Relaxed structures from a DFT study of SiMe3(NHSiMe3) adsorbed on Ge(100)-(2×1), with one OH and one H on each dimer, and every OH on the same side of the row

They can include metastable forms and reference structures, such as a clean host or a free molecule. Learned potentials proposed many of the starting structures, and made any amorphous part.

A slab (C6Ge56H43NO4Si2), relaxed in r2SCAN+rVV10 with the first 32 atoms held:
112
Lattice="11.3135 0 0 0 11.3135 0 0 0 35" pbc="T T F"
H 3.679 0.85 5.012
H 9.329 0.845 5
H 4.81 1.982 5.005
H 10.466 1.981 5.005
H 0.845 3.673 5
H 6.507 3.678 5.011
H 1.98 4.81 5.005
H 7.639 4.811 5.005
H 3.673 6.502 5
H 9.335 6.507 5.012
H 4.809 7.638 5.005
H 10.467 7.639 5.005
H 0.85 9.335 5.012
H 6.502 9.33 5
H 1.982 10.467 5.005
H 7.637 10.466 5.005
Ge 2.828 0 5.94
Ge 8.485 0 5.94
Ge 0 2.828 5.94
Ge 5.657 2.828 5.94
Ge 2.828 5.657 5.94
Ge 8.485 5.657 5.94
Ge 0 8.485 5.94
Ge 5.657 8.485 5.94
Ge 1.414 1.414 7.354
Ge 7.071 1.414 7.354
Ge 4.243 4.243 7.354
Ge 9.899 4.243 7.354
Ge 1.414 7.071 7.354
Ge 7.071 7.071 7.354
Ge 4.243 9.899 7.354
Ge 9.899 9.899 7.354
Ge 11.296 0.022 8.758
Ge 2.807 2.845 8.759
Ge 8.511 2.815 8.761
Ge 0.011 5.633 8.76
Ge 5.639 5.683 8.759
Ge 2.855 8.474 8.762
Ge 8.458 8.505 8.761
Ge 5.67 11.285 8.761
Ge 4.231 1.401 10.093
Ge 7.088 4.265 10.091
Ge 9.883 7.063 10.092
Ge 1.429 9.918 10.095
Ge 9.902 1.412 10.247
Ge 1.408 4.235 10.242
Ge 4.26 7.087 10.251
Ge 7.055 9.885 10.255
Ge 5.688 2.808 11.41
Ge 0.018 8.47 11.415
Ge 2.824 0.01 11.51
Ge 8.47 5.679 11.508
Ge -0.001 2.823 11.713
Ge 2.831 5.666 11.663
Ge 8.48 11.301 11.681
Ge 5.659 8.483 11.759
Ge 4.332 4.168 12.904
Ge 9.974 9.8 12.935
Ge 7.008 1.479 12.984
Ge 9.833 4.311 13.01
Ge 1.353 7.142 12.97
Ge 1.462 1.356 13.075
Ge 7.146 7.014 13.123
Ge 4.162 9.975 13.063
Ge 3.407 2.348 14.217
Ge 6.176 5.05 14.241
Ge 10.848 6.148 14.248
Ge 0.483 10.748 14.249
Ge 5.15 0.55 14.268
Ge 7.986 3.315 14.26
Ge 9.114 7.961 14.294
Ge 2.273 8.992 14.271
H 6.233 9.068 15.621
H 5.538 0.296 15.732
H 8.322 2.937 15.712
H 11.289 5.78 15.67
H 2.547 8.586 15.726
O 3.218 3.101 15.856
O 5.631 5.34 15.943
H 5.041 7.789 15.936
O 8.977 8.648 15.939
O 11.263 11.143 15.918
H 4.906 4.735 16.159
H 10.591 10.503 16.193
C 5.479 8.71 16.328
H 4.693 9.463 16.393
H 2.763 2.526 16.481
H 8.516 8.04 16.572
H 6.944 6.434 17.094
H 9.529 4.822 17.33
N 7.392 7.093 17.738
H 10.462 6.23 17.841
H 7.959 10.193 17.886
Si 6.255 8.404 17.994
C 9.784 5.448 18.19
C 7.144 9.941 18.568
H 6.445 10.783 18.575
H 6.856 4.157 18.788
H 10.329 4.822 18.901
H 4.384 7.049 18.896
Si 8.256 6.188 18.962
C 4.918 7.945 19.223
H 4.187 8.751 19.323
C 7.174 4.807 19.609
H 7.554 9.848 19.574
H 9.362 8.165 19.981
H 6.273 5.194 20.09
H 5.326 7.746 20.217
H 7.703 4.186 20.336
C 8.752 7.337 20.347
H 7.891 7.757 20.871
H 9.347 6.789 21.083

A slab (C6Ge56H43NO4Si2), relaxed in r2SCAN+rVV10 with the first 32 atoms held:
112
Lattice="11.3135 0 0 0 11.3135 0 0 0 35" pbc="T T F"
H 3.679 0.85 5.012
H 9.329 0.845 5
H 4.81 1.982 5.005
H 10.466 1.981 5.005
H 0.845 3.673 5
H 6.507 3.678 5.011
H 1.98 4.81 5.005
H 7.639 4.811 5.005
H 3.673 6.502 5
H 9.335 6.507 5.012
H 4.809 7.638 5.005
H 10.467 7.639 5.005
H 0.85 9.335 5.012
H 6.502 9.33 5
H 1.982 10.467 5.005
H 7.637 10.466 5.005
Ge 2.828 0 5.94
Ge 8.485 0 5.94
Ge 0 2.828 5.94
Ge 5.657 2.828 5.94
Ge 2.828 5.657 5.94
Ge 8.485 5.657 5.94
Ge 0 8.485 5.94
Ge 5.657 8.485 5.94
Ge 1.414 1.414 7.354
Ge 7.071 1.414 7.354
Ge 4.243 4.243 7.354
Ge 9.899 4.243 7.354
Ge 1.414 7.071 7.354
Ge 7.071 7.071 7.354
Ge 4.243 9.899 7.354
Ge 9.899 9.899 7.354
Ge 11.29 0.018 8.76
Ge 8.494 2.801 8.76
Ge 2.812 2.853 8.762
Ge 0.034 5.643 8.757
Ge 5.632 5.674 8.762
Ge 2.841 8.453 8.76
Ge 8.466 8.51 8.76
Ge 5.682 11.306 8.761
Ge 4.263 1.44 10.1
Ge 7.051 4.225 10.097
Ge 9.923 7.088 10.081
Ge 1.401 9.882 10.089
Ge 9.888 1.407 10.246
Ge 7.073 9.91 10.245
Ge 1.431 4.256 10.254
Ge 4.226 7.052 10.254
Ge 8.529 5.623 11.391
Ge 2.865 11.278 11.404
Ge 5.631 2.861 11.535
Ge 11.302 8.497 11.507
Ge 8.477 0.005 11.727
Ge 0 2.834 11.667
Ge 5.65 8.48 11.665
Ge 2.832 5.65 11.764
Ge 1.51 1.329 12.883
Ge 7.17 6.977 12.866
Ge 6.993 1.492 13.039
Ge 9.84 4.31 12.986
Ge 4.182 9.958 12.991
Ge 1.33 7.145 13.051
Ge 9.94 9.84 13.081
Ge 4.296 4.187 13.166
Ge 8.957 7.91 14.241
Ge 0.582 10.829 14.203
Ge 5.144 0.48 14.279
Ge 3.314 2.202 14.276
Ge 8.004 3.347 14.274
Ge 6.288 5.195 14.263
Ge 10.765 6.169 14.275
Ge 2.317 9.021 14.269
H 5.487 0.057 15.713
H 8.427 2.993 15.709
H 11.071 5.773 15.729
H 2.676 8.732 15.736
O 0.386 0.295 15.834
O 6.253 6.103 15.817
O 2.656 2.425 15.939
H 3.632 6.425 15.86
O 8.353 8.248 15.894
H 3.119 4.725 16.023
H 1.895 1.834 16.055
H 7.628 7.621 16.064
H 1.974 6.02 16.334
H 5.866 3.074 16.405
C 3.022 5.73 16.441
H 0.012 11.013 16.492
H 5.837 5.695 16.611
C 5.672 2.698 17.416
H 6.257 1.783 17.537
H 4.614 2.429 17.46
H 8.162 4.886 17.582
Si 3.515 5.722 18.239
N 5.239 5.422 18.391
H 3.796 8.174 18.473
C 7.952 4.43 18.552
H 2.741 3.414 18.701
H 8.601 3.557 18.66
Si 6.15 3.961 18.702
H 5.729 6.246 18.722
H 2.151 7.69 18.872
H 1.46 4.584 18.973
C 3.201 7.409 18.979
C 2.529 4.403 19.115
H 8.239 5.148 19.326
H 3.446 7.439 20.043
H 2.728 4.382 20.188
C 5.83 3.257 20.404
H 4.794 2.931 20.515
H 6.472 2.391 20.59
H 6.035 3.994 21.183

A slab (C6Ge56H43NO4Si2), relaxed in r2SCAN+rVV10 with the first 32 atoms held:
112
Lattice="11.3135 0 0 0 11.3135 0 0 0 35" pbc="T T F"
H 3.679 0.85 5.012
H 9.329 0.845 5
H 4.81 1.982 5.005
H 10.466 1.981 5.005
H 0.845 3.673 5
H 6.507 3.678 5.011
H 1.98 4.81 5.005
H 7.639 4.811 5.005
H 3.673 6.502 5
H 9.335 6.507 5.012
H 4.809 7.638 5.005
H 10.467 7.639 5.005
H 0.85 9.335 5.012
H 6.502 9.33 5
H 1.982 10.467 5.005
H 7.637 10.466 5.005
Ge 2.828 0 5.94
Ge 8.485 0 5.94
Ge 0 2.828 5.94
Ge 5.657 2.828 5.94
Ge 2.828 5.657 5.94
Ge 8.485 5.657 5.94
Ge 0 8.485 5.94
Ge 5.657 8.485 5.94
Ge 1.414 1.414 7.354
Ge 7.071 1.414 7.354
Ge 4.243 4.243 7.354
Ge 9.899 4.243 7.354
Ge 1.414 7.071 7.354
Ge 7.071 7.071 7.354
Ge 4.243 9.899 7.354
Ge 9.899 9.899 7.354
Ge 11.29 0.018 8.761
Ge 8.5 2.802 8.76
Ge 2.812 2.852 8.76
Ge 0.029 5.641 8.759
Ge 5.631 5.676 8.76
Ge 2.84 8.462 8.763
Ge 8.466 8.51 8.758
Ge 5.681 11.301 8.761
Ge 4.256 1.432 10.097
Ge 7.057 4.23 10.088
Ge 9.917 7.087 10.084
Ge 1.402 9.893 10.099
Ge 9.894 1.405 10.25
Ge 7.074 9.904 10.247
Ge 1.426 4.248 10.25
Ge 4.229 7.06 10.25
Ge 8.51 5.638 11.402
Ge 2.85 11.302 11.43
Ge 5.651 2.842 11.506
Ge 11.305 8.493 11.501
Ge 0.005 2.829 11.68
Ge 2.828 5.653 11.741
Ge 5.651 8.481 11.675
Ge 8.481 11.311 11.723
Ge 7.154 6.976 12.908
Ge 1.506 1.342 12.951
Ge 7 1.484 13.034
Ge 9.834 4.314 12.968
Ge 1.332 7.139 13.045
Ge 4.176 9.965 12.988
Ge 4.316 4.185 13.095
Ge 9.948 9.833 13.072
Ge 8.967 7.911 14.246
Ge 0.574 10.81 14.235
Ge 5.147 0.481 14.279
Ge 3.356 2.257 14.273
Ge 8.009 3.343 14.258
Ge 6.264 5.156 14.26
Ge 10.764 6.159 14.266
Ge 2.326 9.01 14.268
H 5.502 0.045 15.706
H 8.447 3.007 15.692
H 11.066 5.75 15.711
H 2.71 8.704 15.724
O 0.329 0.202 15.884
O 2.827 2.7 15.949
O 6.103 5.909 15.871
O 8.413 8.302 15.909
H 2.104 2.12 16.222
H 7.697 7.696 16.153
H 2.243 6.167 16.256
H 5.513 5.429 16.507
H 11.141 10.929 16.461
H 6.256 2.657 16.61
H 4.821 7.826 16.971
H 3.797 4.126 17.265
C 2.005 6.219 17.322
H 5.099 1.672 17.501
H 1.421 7.126 17.489
C 5.974 2.317 17.61
H 1.367 5.362 17.555
N 4.403 4.722 17.833
H 6.795 1.708 17.997
C 4.618 7.687 18.034
H 7.481 5.227 18.185
Si 3.565 6.175 18.343
H 4.115 8.582 18.41
H 5.583 7.613 18.543
Si 5.558 3.754 18.722
C 7.044 4.819 19.099
H 7.813 4.24 19.617
H 6.78 5.659 19.747
H 3.937 2.524 20.143
C 3.135 6.144 20.164
C 4.872 3.061 20.32
H 2.553 5.26 20.432
H 2.543 7.026 20.422
H 5.581 2.352 20.756
H 4.028 6.16 20.794
H 4.677 3.833 21.065
